Br$_{6}$Cu$_{2}$Te [#148], neutral tellurium-on-copper antisite, 36-atom cell, μ$_{i}$ = μ$_{i}$(pure element)
functional: r2SCAN+D4
energy of formation: 2.31 eV